crystal & symmetry & theory & remark & result \\
\hline
Pb3O2Br2 & Pnma & HSE06 hybrid DFT & - & computed E$_{g}$ (direct) 3.24 eV \\
beta-YPS & - & HSE06 hybrid DFT & - & computed E$_{g}$ (direct) 6.60 eV \\
RbSm2CuSe4 & Cmcm & HSE06 hybrid DFT & 4f levels left out & computed E$_{g}$ (direct) 1.80 eV; computed band gap with SOC 1.60 eV \\
Hg$_{2}$BeTe$_{3}$ (mercury beryllium telluride) & Cmc2$_{1}$ & HSE06 hybrid DFT & - & computed E$_{g}$ (direct) 1.16 eV; computed band gap with SOC 0.86 eV \\